Calculations on K₂SnZn in No. 63 with r2SCAN shifted to the HSE06 gap yield a refractive index n along [100] at λ = 589 nm of 3.57, a nb(589 nm) of 5.14 and a refractive index for 589 nm light polarised parallel to the c-axis of 4.76. With r2SCAN+rVV10 shifted to the HSE06 gap, we obtain for C₁₆H₁₂NiO₁₂ in No. 2 a real part of the refractive index at 589 nm with the electric field 45° off the a axis of 1.53, an index of refraction at 22° to the b-axis for a wavelength of 589 nm of 1.96 and a principal refractive index at 589 nm (axis inclined 40° to c) of 2.11. With r2SCAN+rVV10 shifted to the HSE06 gap, we obtain for C₁₄H₁₀ClP in No. 4 a principal refractive index at 589 nm (axis inclined 44° to c) of 1.86, a nb(589 nm) of 1.91 and a real part of the refractive index at 589 nm with the electric field 25° off the a axis of 2.04. Calculations on EuCl₂·2H₂O in No. 15 with r2SCAN+rVV10 shifted to the HSE06 gap yield a real part of the refractive index at 589 nm with the electric field 14° off the a axis of 1.69, a nb(589 nm) of 1.70 and a principal refractive index at 589 nm (axis inclined 30° to c) of 1.74. Calculations on F₇MoTl₃ in No. 8 with r2SCAN+U shifted to the HSE06 gap yield a real part of the refractive index at 589 nm with the electric field 16° off the a axis of 1.88, a principal refractive index at 589 nm (axis inclined 22° to c) of 1.91 and a nb(589 nm) of 1.92. With r2SCAN shifted to the HSE06 gap, we obtain for BN₂Na₂Rb in No. 139 an ordinary refractive index at 589 nm of 1.76 and a refractive index for 589 nm light polarised parallel to the c-axis of 1.95. With r2SCAN shifted to the HSE06 gap, we obtain for Ba₅Ho₈O₂₁Zn₄ in No. 87 an ordinary refractive index at 589 nm of 2.01 and a refractive index for 589 nm light polarised parallel to the c-axis of 2.00. Calculations on AmLa₃O₇ in No. 63 with r2SCAN shifted to the HSE06 gap yield a refractive index n along [100] at λ = 589 nm of 2.20, a nb(589 nm) of 2.16 and a refractive index for 589 nm light polarised parallel to the c-axis of 2.17. With r2SCAN+rVV10 shifted to the HSE06 gap, we obtain for Al₂BaSe₄ in No. 87 an ordinary refractive index at 589 nm of 2.36 and a refractive index for 589 nm light polarised parallel to the c-axis of 2.43. Calculations on Ca₂O₆TiW in No. 2 with r2SCAN+U shifted to the HSE06 gap yield a principal refractive index at 589 nm (axis nearly normal to the ab plane) of 0.82, an index of refraction at 32° to the b-axis for a wavelength of 589 nm of 1.27 and a real part of the refractive index at 589 nm with the electric field 32° off the a axis of 1.13. With r2SCAN shifted to the HSE06 gap, we obtain for BBrCa₂N₂ in No. 166 an ordinary refractive index at 589 nm of 1.87 and a refractive index for 589 nm light polarised parallel to the c-axis of 2.03. Calculations on CPONCl2 in P21/c with r2SCAN+rVV10 shifted to the HSE06 gap yield a principal refractive index at 589 nm (axis inclined 20° to c) of 1.68, a nb(589 nm) of 1.85 and a real part of the refractive index at 589 nm with the electric field 34° off the a axis of 1.98. With r2SCAN+rVV10 shifted to the HSE06 gap, we obtain for C₂₈H₄₆Mn in No. 2 a real part of the refractive index at 589 nm with the electric field 31° off the a axis of 1.63, a principal refractive index at 589 nm (axis inclined 43° to c) of 1.64 and a principal refractive index at 589 nm (axis inclined 48° to c) of 1.66. Calculations on C₉H₁₀ClN₃O in No. 2 with r2SCAN+rVV10 shifted to the HSE06 gap yield an index of refraction at 32° to the b-axis for a wavelength of 589 nm of 1.63, a real part of the refractive index at 589 nm with the electric field 36° off the a axis of 1.78 and a real part of the refractive index at 589 nm with the electric field 55° off the a axis of 1.90. With r2SCAN+rVV10 shifted to the HSE06 gap, we obtain for C₁₁H₁₂Cl₃N₂O₂PS in No. 2 an index of refraction at 589 nm for light polarized almost perpendicular to the ac-plane of 1.68, a principal refractive index at 589 nm (axis inclined 22° to c) of 1.83 and a real part of the refractive index at 589 nm with the electric field 33° off the a axis of 1.91. Calculations on Bi₂NpO₈Tl in No. 12 with r2SCAN shifted to the HSE06 gap+SOC yield a real part of the refractive index at 589 nm with the electric field 9° off the a axis of 2.49, a principal refractive index at 589 nm (axis nearly normal to the ab plane) of 2.77 and a nb(589 nm) of 2.75. Calculations on C₁₀H₁₂ClCuNO₄ in No. 2 with r2SCAN+rVV10 shifted to the HSE06 gap yield an index of refraction at 41° to the b-axis for a wavelength of 589 nm of 1.58, a principal refractive index at 589 nm (axis inclined 38° to c) of 1.71 and a real part of the refractive index at 589 nm with the electric field 12° off the a axis of 1.72. Calculations on AgCl₆LiRu in No. 163 with r2SCAN shifted to the HSE06 gap yield an ordinary refractive index at 589 nm of 2.14 and a refractive index for 589 nm light polarised parallel to the c-axis of 3.37. With r2SCAN+rVV10 shifted to the HSE06 gap, we obtain for As₂Ba₂Li in No. 12 a principal refractive index at 589 nm (axis inclined 42° to c) of 3.51, a nb(589 nm) of 3.50 and a real part of the refractive index at 589 nm with the electric field 22° off the a axis of 4.41. With r2SCAN+rVV10 shifted to the HSE06 gap, we obtain for AuI in P42/ncm an ordinary refractive index at 589 nm of 2.82 and a refractive index for 589 nm light polarised parallel to the c-axis of 2.87. With r2SCAN shifted to the HSE06 gap, we obtain for Ba₂O₈OsPa in No. 2 an index of refraction at 35° to the b-axis for a wavelength of 589 nm of 2.04, a real part of the refractive index at 589 nm with the electric field 54° off the a axis of 2.29 and a refractive index for 589 nm light polarised parallel to the c-axis of 5.38. Calculations on NaNb₂O₈W in No. 2 with r2SCAN+U shifted to the HSE06 gap yield a real part of the refractive index at 589 nm with the electric field 30° off the a axis of 2.11, an index of refraction at 26° to the b-axis for a wavelength of 589 nm of 2.22 and a principal refractive index at 589 nm (axis inclined 17° to c) of 2.64. Calculations on CeI₂O₂Y in No. 99 with r2SCAN+rVV10 shifted to the HSE06 gap yield an ordinary refractive index at 589 nm of 2.03 and a refractive index for 589 nm light polarised parallel to the c-axis of 1.94. With r2SCAN shifted to the HSE06 gap, we obtain for BaV2O6 in C2/m a principal refractive index at 589 nm (axis nearly normal to the ab plane) of 2.21, a nb(589 nm) of 2.22 and a real part of the refractive index at 589 nm with the electric field 5° off the a axis of 2.35.